Calculated properties

r²SCAN+rVV10 gives a vacuum-separated HfO2 (210) slab containing 8 cation planes and constructed from the antipolar orthorhombic structure (space group Pbca) (indexed with a = 10.0 Å, b = 5.2 Å, c = 5.0 Å, coverage of 6 H2O per 73 Å² on each surface) (remark: not checked against measurements) an effective coordination number in cation layer 1 from the surface, averaged over both faces of 6.8, an effective coordination number in cation layer 2 from the surface, averaged over both faces of 6.8, an effective coordination number in cation layer 3 from the surface, averaged over both faces of 6.9 and an effective coordination number in cation layer 4 from the surface, averaged over both faces of 6.9. r²SCAN+rVV10 gives a freestanding (100)-oriented rutile SnO2 (P42/mnm) film 6 cation layers thick (2×1 slab model with a 30 Å² cross section, 3 HF added to each of its two faces) (remark: not checked against measurements) an effective coordination number in cation layer 1 from the surface, averaged over both faces of 5.9, an effective coordination number in cation layer 2 from the surface, averaged over both faces of 6.0 and an effective coordination number in cation layer 3 from the surface, averaged over both faces of 6.0.